Simulation summary

* Pt2Cl5F3 (#8): evGW@r2SCAN calculated minimum direct energy gap 3.057 eV
* NbAsP (#12), +3.6% [001]/[010] shear strain: N12 calculated band gap 0.00 eV
* KTlTe2 (#140): PET-OMAD-S+D3(BJ) (machine-learned potential) second-order elastic constant C44 15.72 GPa, VRH Poisson's ratio 0.248, longitudinal sound velocity v_l (polycrystalline) 2.550 km s⁻¹, polycrystalline shear wave velocity 1.477 km s⁻¹, Debye temperature derived from elastic moduli 155.7 K
* Mg2SiTe2Se2 (#42): vdW-DF formation energy -0.75 eV per atom
* ScIr2Ga4 (#166): LDA (remark: doubtful: it includes the strain energy of another functional's geometry) formation energy -0.62 eV per atom
* LaYMo2N6 (#38): PBEsol direction-averaged hole mass m_h (harmonic mean) 1.204 m_0, Hill shear modulus 63.28 GPa, Young's modulus (Voigt–Reuss–Hill average) 165.5 GPa, VRH Poisson's ratio 0.307, longitudinal sound velocity v_l (polycrystalline) 6.181 km s⁻¹
* Ca2AuO2Br (#166): MACE-MPA-0 (machine-learned potential) second-order elastic constant C44 16.48 GPa, VRH Poisson's ratio 0.329, longitudinal sound velocity v_l (polycrystalline) 4.066 km s⁻¹, polycrystalline shear wave velocity 2.054 km s⁻¹, Debye temperature derived from elastic moduli 250.8 K
* Mo3Ni (#223): r2SCAN near-Fermi-level density of states (DOS, window half-width ≈ 0.2 eV) 1.042 states/eV per atom
* IrNiGe4 (P4/mmm): optB88-vdW (remark: without LO-TO splitting) highest optical phonon frequency at Γ 225 cm-1
* TaRe2MoP4 (#156): PET-OMAD-S (machine-learned potential) average volume per atom 14.3 Å^3/atom
* LaPdGe2Si (#107), biaxially strained by +2% in the (100) plane: OFR2 near-Fermi-level density of states (DOS, window half-width ≈ 0.2 eV) 0.256 states/eV per atom, average in-plane stress (tensile positive) 2.517 GPa
* MgCd2HgS4 (#121), biaxially strained by -0.5% in the (001) plane: mBEEF calculated band gap 1.87 eV
* PdAg (#59): EAM (force field) average volume per atom 15.8 Å^3/atom
* BeZn2S3 (Imm2): HSE06+BSE n_BSE(589 nm) 2.586
* Sn3Si6C (#44), external pressure of 1 GPa: HSE06 calculated band gap 0.00 eV
* AgIn2NiBiSb (C2): GAM formation energy 0.05 eV per atom
* Sn2SiGe (#44): HSE06 enthalpy of mixing ΔH_mix from the P-6m2 end members SnGe and SnSi 3.503 meV per atom
* Mg3Lu (Fm-3m): SevenNet-0 (machine-learned potential) (remark: without LO-TO splitting) highest optical phonon frequency at Γ 188 cm-1
* Ag2CdGeTe2Se2 (C2), +1.5% biaxial strain in the (100) plane, other dimensions held: PET-OMAD-S (machine-learned potential) (remark: without LO-TO splitting) highest optical phonon frequency at Γ 236 cm-1
* Ga3BAs4 (R3m): HSE06 (remark: doubtful: it includes the strain energy of another functional's geometry) formation energy -0.21 eV per atom
* BaAl2TiO6 (#148): HSE06+BSE E_b (lowest direct exciton) 1.473 eV, photon energy of the first optically allowed exciton resonance 3.780 eV, n_BSE(589 nm) 1.964
* InCuHgSiS4 (#82): HSE06 average volume per atom 22.6 Å^3/atom
* CaMgS2 (#166): PBEsol formation energy -1.83 eV per atom
* Cd3ZnS4 (#160): HSE06 calculated minimum direct energy gap 2.258 eV
* GaAlN2 (#115), biaxially strained by -0.8% in the (001) plane: r2SCAN average volume per atom 10.8 Å^3/atom
* Ca3MgSe4 (#221): PBEsol (remark: doubtful) static k value 25.3
* Mn8B3C (P422): HSE06 near-Fermi-level density of states (DOS, window half-width ≈ 0.4 eV) 0.593 states/eV per atom
* In3GaTe2Se2 (#160), +1.5% [1-100]/[11-20] shear strain: r2SCAN+rVV10 strain energy per atom 0.500 meV per atom, tangential stress 0.343 GPa
* NbRu2Al (#225), biaxially strained by +0.5% in the (001) plane: HSE06 (remark: doubtful) calculated band gap 0.27 eV
* Ba2V2Se2OF2 (#139), +0.75% axial strain in the [100] direction: SevenNet-0 (machine-learned potential) (remark: not the ground state; without LO-TO splitting) highest optical phonon frequency at Γ 232 cm-1
* BeZn4Se3Te2 (#44), -1% axial strain in the [010] direction: r2SCAN maximum distance from Zn to its first-shell neighbors 2.604 Å, average transverse strain 0.272 %
* ScCu3In2O6 (#164): PBEsol bulk modulus B 139 GPa